DFT results

amorphous phase of AlN, reaction Al-N + H2S → Al-SH + H-N of one molecule with one Al-N bond, at one 1.97 Å bond picked as typical, with the attacked Al bonded to 4 N, and the leaving N to 4 Al at angles of 89°, 107° and 112° to the bond, in the product by r2SCAN+rVV10 (remark: a learned potential made the glass; other bonds change too; the molecule falls apart with no barrier) => Bader charge of the attacked Al 2.38 e, Bader charge of the leaving N -2.04 e, Bader charge of the molecule's S -1.02 e, Bader charge of the transferred H 0.36 e